DFT results

Formula  System  Method  Remark  Reaction energy (each species adsorbed separately) [eV]
the reaction Ni(dmap)* → Ni(CH3N(CH3)CH2C(CH3)O)* + H* on Si-terminated NiSi2(111)  dmap: 1-dimethylamino-2-propoxide  RPBE//rev-vdW-DF2  this method puts whole depositions too far uphill  0.79